Calculations on rhombohedral AlGa₂B₂P₅ (R3m) (29% unlike-species pairs, R3m ordering) with r²SCAN yield an energy measured from that of the R3m ordering with an unlike-pair fraction of 14% of 7.985 meV/atom.

With r2SCAN+D3(BJ), we obtain for Mg3Hg4Se7 (R3m) (R3m order with 29% unlike pairs) an energy measured from that of the R3m ordering with an unlike-pair fraction of 14% of 1.568 meV/atom.